DFT results

## Nb₄Tl₄O₁₃ (F4̄3m)
r2SCAN meta-GGA results
maximum on-site magnetic moment: 0.57 μ_B
magnetization: 0.08 T
absolute value of the spin polarization at EF: 8 %

## Mn2FePb3 (Cmmm)
r2SCAN meta-GGA results
maximum on-site magnetic moment: 3.85 μ_B
magnetization: 0.87 T
absolute value of the spin polarization at EF: 1 %
energy of the lowest non-ferromagnetic order relative to the ferromagnetic state: 44 meV per magnetic atom

## CdPd₂Cs₂ (R3̄m)
r²SCAN+rVV10 results
maximum on-site magnetic moment: 0.01 μ_B
magnetization: 0.02 T
absolute value of the spin polarization at EF: 13 %

## Sc₂B (R3̄m)
r2SCAN meta-GGA results
maximum on-site magnetic moment: 0.29 μ_B
magnetization: 0.19 T
absolute value of the spin polarization at EF: 58 %
energy of the lowest non-ferromagnetic order relative to the ferromagnetic state: 63.8 meV per magnetic atom

## Nb₃TiS₆ (P6₃22)
r2SCAN meta-GGA results
remark: the magnetic order is undecided
maximum on-site magnetic moment: 0.78 μ_B
magnetization: 0.06 T
absolute value of the spin polarization at EF: 74 %
energy of the lowest non-ferromagnetic order relative to the ferromagnetic state: 2 meV per magnetic atom

## TaEr₈Eu₇Te₁₆ (R3̄m)
r²SCAN+rVV10 results
remark: 4f moments left out
maximum on-site magnetic moment: 6.91 μ_B
magnetization: 0.10 T
absolute value of the spin polarization at EF: 3 %
energy of the lowest non-ferromagnetic order relative to the ferromagnetic state: -13 meV per magnetic atom

## CoBi₆O₁₂ (P1̄)
r2SCAN meta-GGA results
maximum on-site magnetic moment: 2.03 μ_B
magnetization: 0.00 T
energy of the lowest non-ferromagnetic order relative to the ferromagnetic state: -4 meV per magnetic atom

## Hf₂AlFeCa₃SiO₁₂ (I4̄2d)
r²SCAN+U results
maximum on-site magnetic moment: 3.78 μ_B
magnetization: 0.00 T
energy of the lowest non-ferromagnetic order relative to the ferromagnetic state: -9 meV per magnetic atom

## TaSc₁₆Bi₁₅S₄₈ (R3)
r2SCAN meta-GGA results
remark: the magnetic order is undecided
maximum on-site magnetic moment: 0.88 μ_B
magnetization: 0.01 T
energy of the lowest non-ferromagnetic order relative to the ferromagnetic state: 0.0 meV per magnetic atom

## PbCe₂C₂ (C2/c)
r²SCANh results
remark: the magnetic order is undecided
maximum on-site magnetic moment: 0.91 μ_B
magnetization: 0.00 T
energy of the lowest non-ferromagnetic order relative to the ferromagnetic state: -8 meV per magnetic atom

## Ga₃Fe₁₃ (Pm3̄m)
r2SCAN meta-GGA results
maximum on-site magnetic moment: 2.79 μ_B
magnetization: 2.01 T
absolute value of the spin polarization at EF: 48 %
energy of the lowest non-ferromagnetic order relative to the ferromagnetic state: 111 meV per magnetic atom

## IrNiF₆ (R3̄)
r2SCAN meta-GGA results
maximum on-site magnetic moment: 1.73 μ_B
magnetization: 0.36 T
energy of the lowest non-ferromagnetic order relative to the ferromagnetic state: 7 meV per magnetic atom

## GdCoAl5 (P4/mmm)
r²SCAN+rVV10 results
maximum on-site magnetic moment: 7.13 μ_B
magnetization: 0.00 T
absolute value of the spin polarization at EF: 0.00 %
energy of the lowest non-ferromagnetic order relative to the ferromagnetic state: -31 meV per magnetic atom

## Ga₂Co₃Fe₃ (Pmmm)
r2SCAN meta-GGA results
maximum on-site magnetic moment: 2.95 μ_B
magnetization: 1.50 T
absolute value of the spin polarization at EF: 12 %
energy of the lowest non-ferromagnetic order relative to the ferromagnetic state: 97 meV per magnetic atom

## MoCr₇Cs₂₄O₂₈ (P1)
HSE06 hybrid DFT results
remark: the magnetic order is undecided
maximum on-site magnetic moment: 2.11 μ_B
magnetization: 0.03 T
energy of the lowest non-ferromagnetic order relative to the ferromagnetic state: -24.6 meV per magnetic atom

## In8CrSi7O28 (Cm)
B3LYP results
remark: the magnetic order is undecided
maximum on-site magnetic moment: 1.52 μ_B
magnetization: 0.04 T

## RhIn₇Cu₈Se₈S₈ (C2)
r²SCANh results
maximum on-site magnetic moment: 0.62 μ_B
magnetization: 0.02 T

## SnUO (P4/nmm)
HSE06+D3 results
remark: the magnetic order is undecided
maximum on-site magnetic moment: 2.12 μ_B
magnetization: 0.54 T
energy of the lowest non-ferromagnetic order relative to the ferromagnetic state: 8 meV per magnetic atom

## VSe₂ (R3m)
r²SCAN+rVV10 results
remark: the magnetic order is undecided
maximum on-site magnetic moment: 1.05 μ_B
magnetization: 0.00 T
energy of the lowest non-ferromagnetic order relative to the ferromagnetic state: -1 meV per magnetic atom

## PbVO3 (P4mm)
r²SCAN+U results
maximum on-site magnetic moment: 0.71 μ_B
magnetization: 0.00 T
energy of the lowest non-ferromagnetic order relative to the ferromagnetic state: -16 meV per magnetic atom

## Bi₂NiTi₄ (I4/mcm)
r2SCAN meta-GGA results
maximum on-site magnetic moment: 0.50 μ_B
magnetization: 0.00 T
absolute value of the spin polarization at EF: 0.00 %
energy of the lowest non-ferromagnetic order relative to the ferromagnetic state: -13 meV per magnetic atom

## RhPd5 (P-3m1)
r²SCAN+rVV10 results
maximum on-site magnetic moment: 1.13 μ_B
magnetization: 0.41 T
absolute value of the spin polarization at EF: 32 %
energy of the lowest non-ferromagnetic order relative to the ferromagnetic state: 21 meV per magnetic atom

## Ga₃Co₄Ge (R3)
r2SCAN meta-GGA results
maximum on-site magnetic moment: 0.98 μ_B
magnetization: 0.38 T
absolute value of the spin polarization at EF: 72 %
energy of the lowest non-ferromagnetic order relative to the ferromagnetic state: 21 meV per magnetic atom

## NiCoSi (Pnma)
r2SCAN meta-GGA results
remark: the magnetic order is undecided
maximum on-site magnetic moment: 1.20 μ_B
magnetization: 0.00 T
absolute value of the spin polarization at EF: 0.00 %
energy of the lowest non-ferromagnetic order relative to the ferromagnetic state: -2 meV per magnetic atom

## columbite-(Fe) (Nb₂FeO₆)
r2SCAN meta-GGA results
remark: the magnetic order is undecided
maximum on-site magnetic moment: 3.43 μ_B
magnetization: 0.45 T
energy of the lowest non-ferromagnetic order relative to the ferromagnetic state: 0.0 meV per magnetic atom
experiment: ordered moment 3.87 μB (for Fe, 4.2 K)

## Li5Mn9TiO20 (P1)
r²SCAN+U results
maximum on-site magnetic moment: 3.33 μ_B
magnetization: 0.00 T
absolute value of the spin polarization at EF: 30 %
energy of the lowest non-ferromagnetic order relative to the ferromagnetic state: -14 meV per magnetic atom

## CoFeZr₄ (I422)
r2SCAN meta-GGA results
maximum on-site magnetic moment: 1.49 μ_B
magnetization: 0.00 T
absolute value of the spin polarization at EF: 0.00 %

## MnHg₁₇Mg₁₈S₃₆ (C2)
r²SCANh results
remark: the magnetic order is undecided
maximum on-site magnetic moment: 4.32 μ_B
magnetization: 0.03 T

## Sn₂RuMg (Cmcm)
r2SCAN meta-GGA results
remark: the magnetic order is undecided
maximum on-site magnetic moment: 0.24 μ_B
magnetization: 0.03 T
absolute value of the spin polarization at EF: 11 %
energy of the lowest non-ferromagnetic order relative to the ferromagnetic state: -1 meV per magnetic atom

## V₃CaO₅ (Cmcm)
r2SCAN meta-GGA results
maximum on-site magnetic moment: 1.66 μ_B
magnetization: 0.00 T
energy of the lowest non-ferromagnetic order relative to the ferromagnetic state: -123 meV per magnetic atom

## Fe₄VTi₅ (P4/mmm)
r2SCAN meta-GGA results
maximum on-site magnetic moment: 1.81 μ_B
magnetization: 0.00 T
absolute value of the spin polarization at EF: 0.00 %
energy of the lowest non-ferromagnetic order relative to the ferromagnetic state: -182 meV per magnetic atom

## ZnCoZr (Cmcm)
r2SCAN meta-GGA results
remark: the magnetic order is undecided
maximum on-site magnetic moment: 0.47 μ_B
magnetization: 0.00 T
absolute value of the spin polarization at EF: 0.00 %
energy of the lowest non-ferromagnetic order relative to the ferromagnetic state: -1 meV per magnetic atom